Calculated properties

1. freestanding Hf0.5Zr0.5O2 membrane with (100) faces and 6 cation layers, derived from the antipolar orthorhombic Pbca polymorph, 10.0 x 5.2 x 5.1 Å reference cell for hkl, interleaved Hf and Zr planes, top and bottom surfaces each with 2 HF adsorbed per 27 Å² cell: LDA on r2SCAN+rVV10 geometries (remark: not checked against measurements) surface energy (mean of both faces, relative to the crystal and free HF at 0 K) -1.03 J/m2, energy relative to the bulk monoclinic (P21/c) phase and free HF at 0 K -257.1 meV per cation, energy of the crystal that it was cut from relative to the bulk monoclinic (P21/c) phase 26.8 meV per cation